Simulation summary

| formula | symmetry | system | method | calculated band gap [eV] |
|---|---|---|---|---|
| Na<sub>3</sub>Cu<sub>3</sub>P<sub>2</sub>Se<sub>4</sub>S<sub>4</sub> | P1 | - | HSEsol | 2.46 |
| ordered AlAs<sub>0.4</sub>Sb<sub>0.6</sub> | Cm | - | MS2 | 1.39 |
| Rb<sub>2</sub>CdZn<sub>2</sub>S<sub>4</sub>(010) surface | C2/m | 5.8 Å film | HSE | 1.40 |
| Ba3Ti2O6 | I4/mmm | - | optPBE-vdW | 0.00 |